DFT results

DFT (r2SCAN) predicts that InAs (space group F-43m) (in uniaxial strain normal to (110), lateral lattice held) (remark: not checked against measurements) has an ideal strength under uniaxial strain (first maximum of the true stress) of 11.3 GPa, a nominal tensile strain at the stress maximum of 24 % and a ratio of theoretical strength to longitudinal modulus of 0.111.
DFT (PBEsol) gives ZnO (space group P63mc) (wurtzite structure, in uniaxial strain normal to (0001), lateral lattice held) (remark: not checked against measurements) an ideal strength under uniaxial strain (first maximum of the true stress) of 22.9 GPa and a nominal tensile strain at the stress maximum of 13.4 %.
DFT (r2SCAN) predicts that CdTe (space group F-43m, #216) (under uniaxial strain perpendicular to (100), in-plane lattice parameters fixed) (remark: not checked against measurements; in r2SCAN an instability sets in before the peak) has an ideal strength under uniaxial strain (first maximum of the true stress) of 11.8 GPa, a nominal tensile strain at the stress maximum of 48 % and a ratio of theoretical strength to longitudinal modulus of 0.228.
DFT (PBEsol) gives ZrN (space group Fm-3m) (in uniaxial strain normal to (100), lateral lattice held) (remark: not checked against measurements; in r2SCAN an instability sets in before the peak) an ideal strength under uniaxial strain (first maximum of the true stress) of 34.1 GPa and a nominal tensile strain at the stress maximum of 13.4 %.
DFT (r2SCAN) predicts that Al3Nb (space group I4/mmm, #139) (D0₂₂ structure, uniaxial strain (not stress) normal to (001), lateral lattice constrained) (remark: not checked against measurements; in r2SCAN an instability sets in before the peak) has an ideal strength under uniaxial strain (first maximum of the true stress) of 32.1 GPa, a nominal tensile strain at the stress maximum of 24 % and a ratio of theoretical strength to longitudinal modulus of 0.110.